We ran LDA on ZnMg2O3 [No. 187] (+1% biaxial strain parallel to (0001)) and found that its directionally averaged hole effective mass (harmonic mean) is 1.652 m_e. When AuAg2Sn3 [Cmmm] is calculated with PBE+D3(BJ), the V/N is 21.7 Å^3/atom. When MnCoPd3Cu3 [P-4m2] is calculated with PBE, the net magnetic moment μ is 0.82 μ_B/atom. When Ti6CN5 [No. 10] (under +3.38% shear between [010] and [100]) is calculated with PET-MAD-S 1.6 (machine-learned potential), the E_strain is 5.400 meV per atom and the τ is 5.360 GPa. We ran PET-OMAD-S (machine-learned potential) on Al2PAs [No. 115] (ordered P-4m2 structure with 67% unlike-atom pairs) and found that its configurational energy relative to the ordered P-4m2 structure containing 22% unlike pairs is 0.291 meV per atom. When GeHfO4 [No. 65] is calculated with rSCAN, the me* is 0.34 m_e. We ran LAK on zinc-blende GaN [No. 216] and found that its calculated Eg^dir is 2.449 eV. Experiment gives it a band gap of 3.23 eV (cubic, 300 K). We ran revPBE on D019 AlNi3 and found that its net magnetic moment μ is 0.13 μ_B/atom. When AlNi3 (L12, Pm-3m) is measured, the saturation moment per atom is 0.0575 μB.